DFT results

Compound  System  Theory  Remark  Result
gaseous Sb(OH)2  name: dihydroxoantimony  PBE0-D3(BJ)//ωB97X-D3(BJ)  not checked against measurements  vertical ionization energy 7.93 eV; adiabatic ionization energy 7.44 eV; vertical electron affinity 0.73 eV; adiabatic electron affinity 0.99 eV; anion vertical detachment energy 1.17 eV
gaseous GeH2Et  name: ethyldihydridogermanium  B2GP-PLYP-D3(BJ)//ωB97X-D3(BJ)  not checked against measurements  vertical ionization energy 7.94 eV; adiabatic ionization energy 7.13 eV; vertical electron affinity 0.75 eV; adiabatic electron affinity 1.38 eV; anion vertical detachment energy 1.89 eV
gaseous BMe(NMe3)  name: methyl(trimethylamine)boron  B2GP-PLYP-D3(BJ)//ωB97X-D3(BJ)  not checked against measurements  vertical ionization energy 5.65 eV; adiabatic ionization energy 5.08 eV
gaseous SiOFBr  name: bromofluorooxosilicon  r2SCAN-D4//ωB97X-D3(BJ)  this method's mean absolute error is over its lab check's limit  vertical ionization energy 11.12 eV
gaseous GeMe2(OMe)  name: methoxodimethylgermanium  B2GP-PLYP-D3(BJ)//ωB97X-D3(BJ)  not checked against measurements  vertical ionization energy 7.38 eV; adiabatic ionization energy 6.26 eV; vertical electron affinity 0.75 eV; adiabatic electron affinity 1.48 eV; anion vertical detachment energy 2.02 eV
gaseous AlCl2  name: aluminium dichloride  r2SCAN-D4//ωB97X-D3(BJ)  not checked against measurements  vertical ionization energy 8.91 eV; vertical electron affinity 1.59 eV; adiabatic electron affinity 2.09 eV; anion vertical detachment energy 2.59 eV
gaseous n-C3F7OCH3  name: heptafluoropropyl methyl ether  ωB97M-V//ωB97X-D3(BJ)  -  vertical ionization energy 12.20 eV
gaseous Sb(SH)2  name: bis(sulfanyl)antimony  PBE0-D3(BJ)//ωB97X-D3(BJ)  not checked against measurements  vertical ionization energy 7.42 eV; adiabatic ionization energy 7.30 eV; vertical electron affinity 1.16 eV; adiabatic electron affinity 1.78 eV; anion vertical detachment energy 1.94 eV
gaseous W(NH2)  name: amidotungsten  r2SCAN-D4//ωB97X-D3(BJ)  not checked against measurements; a ground state's spin is unsure  vertical ionization energy 6.49 eV; adiabatic ionization energy 6.48 eV; vertical electron affinity 0.61 eV; adiabatic electron affinity 0.69 eV
gaseous Al(CH2SiMe3)Cl2  name: dichloro(trimethylsilylmethyl)aluminium  B2GP-PLYP-D3(BJ)//ωB97X-D3(BJ)  -  vertical ionization energy 9.97 eV
gaseous InH(OEt)  name: ethoxohydridoindium  PBE0-D3(BJ)//ωB97X-D3(BJ)  not checked against measurements  vertical ionization energy 7.78 eV; adiabatic ionization energy 6.80 eV; vertical electron affinity 1.26 eV; adiabatic electron affinity 1.78 eV; anion vertical detachment energy 2.10 eV
gaseous TeH(NHMe)  name: hydrido(methylamido)tellurium  PBE0-D3(BJ)//ωB97X-D3(BJ)  not checked against measurements  vertical ionization energy 8.43 eV; adiabatic ionization energy 7.67 eV; adiabatic electron affinity (the anion is in loosely held pieces) 0.57 eV; anion vertical detachment energy (the anion is in loosely held pieces) 2.35 eV
gaseous GeH2(thf)  name: dihydrido(tetrahydrofuran)germanium  CCSD(T)//ωB97X-D3(BJ)  not checked against measurements  vertical ionization energy 7.95 eV; adiabatic ionization energy 7.09 eV; adiabatic electron affinity (the anion is in loosely held pieces) 0.61 eV; anion vertical detachment energy (the anion is in loosely held pieces) 1.33 eV
gaseous MoCl  name: molybdenum monochloride  PBE0-D3(BJ)//ωB97X-D3(BJ)  not checked against measurements  vertical ionization energy 8.19 eV; adiabatic ionization energy 8.14 eV; vertical electron affinity 0.97 eV
gaseous CH2FCH2F  name: 1,2-difluoroethane  ωB97M-V//ωB97X-D3(BJ)  -  vertical ionization energy 12.35 eV; adiabatic ionization energy 11.25 eV
gaseous Nb(NH2)2  name: diamidoniobium  ωB97M-V//ωB97X-D3(BJ)  not checked against measurements  vertical ionization energy 6.65 eV; adiabatic ionization energy 6.33 eV; vertical electron affinity 0.36 eV; adiabatic electron affinity 0.47 eV; anion vertical detachment energy 0.46 eV
gaseous ZnCl(hmds)  name: (bis(trimethylsilyl)amido)chlorozinc  PBE0-D3(BJ)//ωB97X-D3(BJ)  not checked against measurements  vertical ionization energy 8.46 eV; adiabatic ionization energy 8.09 eV; adiabatic electron affinity 0.74 eV; anion vertical detachment energy 2.14 eV
gaseous SiMe3(OtBu)  name: (tert-butoxy)trimethylsilane  PBE0-D3(BJ)//ωB97X-D3(BJ)  not checked against measurements  vertical ionization energy 9.15 eV; adiabatic ionization energy 8.80 eV
gaseous BCl2Br  name: bromodichloroborane  r2SCAN-D4//ωB97X-D3(BJ)  this method's mean absolute error is over its lab check's limit  vertical ionization energy 10.60 eV
gaseous AlH3(NHMe2)  name: (dimethylamine)trihydridoaluminium  ωB97M-V//ωB97X-D3(BJ)  not checked against measurements  vertical ionization energy 9.85 eV; adiabatic ionization energy 8.69 eV
gaseous C6H5Br  name: bromobenzene  r2SCAN-D4//ωB97X-D3(BJ)  this method's mean absolute error is over its lab check's limit  vertical ionization energy 8.80 eV
gaseous CF2Br  name: bromodifluoromethyl radical  CCSD(T)//ωB97X-D3(BJ)  not checked against measurements  vertical ionization energy 9.68 eV; vertical electron affinity 0.77 eV; adiabatic electron affinity 2.29 eV; anion vertical detachment energy 3.68 eV
gaseous Mo(NtBu)2H2  name: bis(tert-butylimido)dihydridomolybdenum  r2SCAN-D4//ωB97X-D3(BJ)  not checked against measurements  vertical ionization energy 8.46 eV; adiabatic ionization energy 7.91 eV; vertical electron affinity 0.70 eV; adiabatic electron affinity 1.22 eV; anion vertical detachment energy 1.70 eV
gaseous Ta(OEt)4  name: tetraethoxotantalum  ωB97M-V//ωB97X-D3(BJ)  not checked against measurements  vertical ionization energy 6.24 eV; adiabatic ionization energy 4.31 eV; vertical electron affinity 0.12 eV; adiabatic electron affinity 0.78 eV; anion vertical detachment energy 1.22 eV